Computed values

HSE gives Au1 Cu1 Pd2 Sc2 in #38 a theoretical band gap Eg of 0.00 eV.
HSE predicts that Fe1 Hf1 Pt2 in #123 has a DOS near EF (about ±0.4 eV) of 0.366 states/eV per atom, a spin polarization near the Fermi level of -12.43 % and a maximum site-projected spin moment of 3.180 μ_B.
r²SCAN predicts that Hf1 Sb1 Zn2 in #119 has a volume per atom of 18.2 Å³/atom.
HSE gives Au1 Pd4 in #139 (remark: without LO-TO splitting) a maximum zone-center phonon frequency (no LO-TO splitting) of 198 cm^-1.
optPBE-vdW predicts that Ba1 La1 O6 Ti2 in #123 has a DOS near EF (about ±0.2 eV) of 0.291 states/eV per atom.
HSE gives F6 Li1 V1 in #12 (+1.2% uniaxial deformation along [001]) a theoretical band gap Eg of 4.95 eV.
PET-OMat-S (machine-learned potential) predicts that F6 Rb1 Tc1 in #225 (biaxial ε∥ = +2%, (110) plane) has a strain-induced change in total energy of 1.173 meV/atom and a half-trace of the in-plane stress tensor (compression negative) of 0.341 GPa.
r2SCAN+SOC predicts that In2 Ir3 Zr2 in #166 has a heat of formation of -0.72 eV atom⁻¹.